When Mn2Li6ON2S (Pc) is calculated with PBE0, the volume is 11.6 Å³/atom.
When B3 BeTe is calculated with r²SCAN, the formation energy is -0.47 eV/atom.
We ran r²SCAN on NbSi (Cmcm) and found that its volume is 15.3 Å³/atom.
We ran r²SCAN on Rh3Te8 (P21/c) and found that its bulk modulus is 65 GPa.
When Sn4FeMn (P4/nbm) is calculated with r²SCAN, the bulk modulus is 65 GPa.
We ran r²SCAN on CsRuO6Cl (P2_1) and found that its largest atomic moment is 0.57 μB, its magnetisation is 0.00 T and its lead of parallel spins over the best other order is -7 meV per magnetic atom.
We ran r²SCAN on ThCeO4 (I4_1/amd) and found that its density is 8.60 g/cm³, its energy above competing phases is 8 meV/atom and its cohesive energy is 7.49 eV/atom.
We ran r2SCAN+rVV10 on IrLi2TeSe5 (P2_1/c) and found that its density is 6.41 g/cm³, its energy above competing phases is 30 meV/atom, its cohesive energy is 3.59 eV/atom and its states at Fermi level is 0.36 per eV per atom.